crystal  space group  case  theory  remark  result
hafnon (HfSiO4)  -  Fe at the Hf position, total magnetization (μB): 6 for q = 0, 5 for q = -1  DD-r2SCAN  the spin is unsure  total mass-weighted distortion ΔQ (0/-1) 3.30 amu^½ Å; maximum displacement of any atom between the q = 0 and q = -1 geometries 0.26 Å
α-Al2O3  -  interstitial Cu atom, total magnetization (μB): 2 for q = +3, 1 for q = +2  DD-r2SCAN  -  total mass-weighted distortion ΔQ (+3/+2) 1.28 amu^½ Å; maximum displacement of any atom between the q = +3 and q = +2 geometries 0.12 Å
C  Fd-3m  Be on C's site next to interstitial H, net spin 1 μB at charge 0 and 0 μB at charge -1  HSE06 hybrid DFT  -  total mass-weighted distortion ΔQ (0/-1) 0.46 amu^½ Å; maximum displacement of any atom between the q = 0 and q = -1 geometries 0.11 Å
ordered Hf0.5Zr0.5O2  No. 7  Sb at the Hf position, total magnetization (μB): 1 for q = 0, 0 for q = -1  HSE06 hybrid DFT  one charge is never the lowest (negative U)  total mass-weighted distortion ΔQ (0/-1) 2.13 amu^½ Å; maximum displacement of any atom between the q = 0 and q = -1 geometries 0.19 Å
a P vacancy near the interface of pseudomorphic In0.5Ga0.5P on GaAs(001)  -  0.7 Å into the In0.5Ga0.5P from interface 1, at a site bonded to 3 Ga + 1 In  HSE06 hybrid DFT  one site in one model; one charge is only metastable; this method missed its lab check; includes rebonding  mass-weighted distortion ΔQ (+3/+1) 15.4 amu^½ Å
Mg replacing Hf near the interface of an amorphous HfO2 layer on amorphous InGaZn4O7  -  layer: amorphous HfO2, distance from interface 1: 0.7 Å, bonded atoms: 5 O  HSE06 hybrid DFT  one site in one model; involves a charge at which the stack's own anions bond to each other; not converged with the cell's size; this method missed its lab check; includes rebonding  mass-weighted distortion ΔQ (+2/0) 17.8 amu^½ Å
zinc-blende Si0.5Ge0.5  -  interstitial H atom next to C at the Si position, ordered alloy, total magnetic moment 0 μB for q = +1 and 1 μB for q = 0  DD-r2SCAN  the same atoms are lower as another defect  total mass-weighted distortion ΔQ (+1/0) 1.59 amu^½ Å; maximum displacement of any atom between the q = +1 and q = 0 geometries 0.13 Å
O vacancy near the SiO2 interface on the polar faces of 4H-SiC (model 3)  -  2.7 Å into a-SiO2 from interface 1, SiO2/4H-SiC(0001) (Si face), 2 Si neighbors  HSE06 hybrid DFT  one site in one model; a metastable level; this method missed its lab check; includes rebonding  mass-weighted distortion ΔQ (+1/0) 9.1 amu^½ Å